Calculated properties

With rev-vdW-DF2, we obtain for the decomposition of the SiF adsorbate to F and Si adatoms on rhodium (111) (remark: this method missed its lab check) an activation energy (Ea) relative to the adsorbed reactant state of 1.93 eV.
Calculations on dissociation of adsorbed Si2H6 into 2 adsorbed SiH3 on W(110) with rev-vdW-DF2 (remark: this method missed its lab check; an adsorbate has partly split; it probably has a faster way to split) yield an activation energy (Ea) relative to the adsorbed reactant state of 0.62 eV.
With r2SCAN+rVV10//rev-vdW-DF2, we obtain for MoCl5* → MoCl4* + Cl* on Mo(321) (remark: the same calculation in rev-vdW-DF2 missed its lab check; the saddle has no imaginary mode on a rigid slab; it probably has a faster way to split; the saddle is mainly another motion than the bond's breaking; further bonds break past the saddle; the top lies below the separated reactants or products) an activation energy (Ea) relative to the adsorbed reactant state of -0.01 eV and a transition-state level on the energy profile, with the gas-phase reactant as zero of -7.65 eV.
Calculations on the reaction Ti(CH3NCH2)(N(CH3)2)3* → Ti(N(CH3)2)3* + CH3NCH2* on Si-terminated TiSi(210) (axes b < c < a) with r2SCAN+rVV10//rev-vdW-DF2 (remark: the same calculation in rev-vdW-DF2 missed its lab check; the barrier may be too low, as DFT didn't follow the whole path) yield an activation energy (Ea) relative to the adsorbed reactant state of 0.63 eV.
Calculations on cleavage of hydrogen from surface-bound SiHI3, with SiI3 and H both staying adsorbed, on NiSi2(111) terminated by silicon with rev-vdW-DF2 (remark: this method missed its lab check) yield an activation energy (Ea) relative to the adsorbed reactant state of 0.47 eV and a transition-state level on the energy profile, with the gas-phase reactant as zero of -0.22 eV.
With rev-vdW-DF2, we obtain for the reaction Ru(EtCp)* → Ru* + (EtCp)* on Ru/Si-terminated CsCl-type RuSi(110) (remark: this method missed its lab check) an activation energy (Ea) relative to the adsorbed reactant state of 2.31 eV.
Calculations on the reaction CH3CH2CH2* → CH3CHCH2* + H* on Al-terminated θ-CuAl2(001) with optB88-vdW//rev-vdW-DF2 (remark: the same calculation in rev-vdW-DF2 missed its lab check) yield an activation energy (Ea) relative to the adsorbed reactant state of 1.07 eV.
With optB88-vdW//rev-vdW-DF2, we obtain for the reaction Al(N(CH3)2)3* → Al(N(CH3)2)2* + N(CH3)2* on Al-terminated RuAl(100) (remark: the same calculation in rev-vdW-DF2 missed its lab check) an activation energy (Ea) relative to the adsorbed reactant state of 0.78 eV and a transition-state level on the energy profile, with the gas-phase reactant as zero of -2.27 eV.
With rev-vdW-DF2, we obtain for CH3I* -> CH3* + I* on RhSi(011) with the MnP structure, Si-terminated, in the b < a < c setting (remark: this method missed its lab check) an activation energy (Ea) relative to the adsorbed reactant state of 0.56 eV and a transition-state level on the energy profile, with the gas-phase reactant as zero of -0.12 eV.
Calculations on the reaction Al(CH3CH(CH3)O)(C2H5)2* → Al(CH3CH(CH3)O)(C2H5)* + C2H5* on Al-terminated γ-TiAl(110) with r2SCAN+rVV10//rev-vdW-DF2 (remark: the same calculation in rev-vdW-DF2 missed its lab check; the slab's lower magnetic state isn't used) yield an activation energy (Ea) relative to the adsorbed reactant state of 0.07 eV and a transition-state level on the energy profile, with the gas-phase reactant as zero of -2.22 eV.
Calculations on CH3CCH* → CH3CC* + H* on Ru(0001) with rev-vdW-DF2 (remark: this method missed its lab check) yield an activation energy (Ea) relative to the adsorbed reactant state of 0.64 eV and a transition-state level on the energy profile, with the gas-phase reactant as zero of -2.47 eV.
Calculations on the reaction AlH(Cp)* → AlH* + (Cp)* on Al/Ni-terminated NiAl(110) with optB88-vdW//rev-vdW-DF2 (remark: the same calculation in rev-vdW-DF2 missed its lab check; the barrier may be too low, as DFT didn't follow the whole path) yield an activation energy (Ea) relative to the adsorbed reactant state of 1.34 eV.
With optB88-vdW//rev-vdW-DF2, we obtain for dissociation of surface-bound cyclo[C(CH2CH3)CH2CH2CH2CH] into cyclo[C(CH2CH3)CH2CH2CHCH]* and H* on CoSi2(111) terminated by Si (remark: the same calculation in rev-vdW-DF2 missed its lab check) an activation energy (Ea) relative to the adsorbed reactant state of 0.95 eV and a transition-state level on the energy profile, with the gas-phase reactant as zero of 0.12 eV.
Calculations on the reaction SiClI2* → SiI2* + Cl* on Si-terminated C49-TiSi2(021) (axes a < c < b) with rev-vdW-DF2 (remark: this method missed its lab check; the surface itself rearranges; an adsorbate has partly split; the barrier may be far too high, as the path may not begin at the reactant's lowest pose) yield an activation energy (Ea) relative to the adsorbed reactant state of 0.78 eV.
With rev-vdW-DF2, we obtain for dissociation of surface-bound cyclo[CH2CH2CH2CH2CH2CH2] into cyclo[CH2CH2CH2CH2CH2CH]* and H* on Al3Ti(110) terminated by Al (remark: this method missed its lab check) an activation energy (Ea) relative to the adsorbed reactant state of 1.65 eV and a transition-state level on the energy profile, with the gas-phase reactant as zero of 1.24 eV.
With rev-vdW-DF2, we obtain for the reaction C6H6* → cyclo[CCHCHCHCHCH]* + H* on N/Ti-terminated TiN(100) (remark: this method missed its lab check) an activation energy (Ea) relative to the adsorbed reactant state of 1.53 eV and a transition-state level on the energy profile, with the gas-phase reactant as zero of 0.90 eV.
Calculations on the reaction AlH2Br* → AlH2* + Br* on Al-terminated Al3Ta(110) with optB88-vdW//rev-vdW-DF2 (remark: the same calculation in rev-vdW-DF2 missed its lab check) yield an activation energy (Ea) relative to the adsorbed reactant state of 0.56 eV and a transition-state level on the energy profile, with the gas-phase reactant as zero of -1.57 eV.
With optB88-vdW//rev-vdW-DF2, we obtain for SiH2SiH2* → 2 SiH2* on the Si-terminated PtSi(011) surface (b < a < c) (remark: the same calculation in rev-vdW-DF2 missed its lab check) an activation energy (Ea) relative to the adsorbed reactant state of 1.15 eV.
With RPBE//rev-vdW-DF2, we obtain for the reaction Ir(MeCp)(cod)* → Ir(cyclo[CCH2CH2CHCHCH2CH2CH])(MeCp)* + H* on Ir(211) (cod: 1,5-cyclooctadiene) an activation energy (Ea) relative to the adsorbed reactant state of 0.38 eV and a transition-state level on the energy profile, with the gas-phase reactant as zero of -0.75 eV.
Calculations on the reaction cyclo[C(CH2CH3)(Si)CHCHCHCH]* → (EtCp)* + Si* on Ni/Si-terminated NiSi(111) with optB88-vdW//rev-vdW-DF2 (remark: the same calculation in rev-vdW-DF2 missed its lab check) yield an activation energy (Ea) relative to the adsorbed reactant state of 0.36 eV.
With optB88-vdW//rev-vdW-DF2, we obtain for the reaction MoH2Cp2* → MoH2(Cp)* + (Cp)* on Si-terminated tetragonal MoSi2(112) (remark: the same calculation in rev-vdW-DF2 missed its lab check; DFT didn't follow the whole path) an activation energy (Ea) relative to the adsorbed reactant state of 1.18 eV and a transition-state level on the energy profile, with the gas-phase reactant as zero of -0.23 eV.
With RPBE//rev-vdW-DF2, we obtain for cleavage of chlorine from surface-bound SiBrCl2, with SiBrCl and Cl both staying adsorbed, on TaSi2(10-12) terminated by silicon an activation energy (Ea) relative to the adsorbed reactant state of 0.03 eV.
With optB88-vdW//rev-vdW-DF2, we obtain for CNH* -> NH* + C* at the Si-terminated tetragonal WSi2 (112) surface (remark: the same calculation in rev-vdW-DF2 missed its lab check; the surface itself rearranges; the barrier may be too low, as DFT didn't follow the whole path) an activation energy (Ea) relative to the adsorbed reactant state of 0.91 eV.
With optB88-vdW//rev-vdW-DF2, we obtain for the reaction CH3N(C)CH* → CH3NC* + CH* on Co(0001) (remark: the same calculation in rev-vdW-DF2 missed its lab check) an activation energy (Ea) relative to the adsorbed reactant state of 0.41 eV.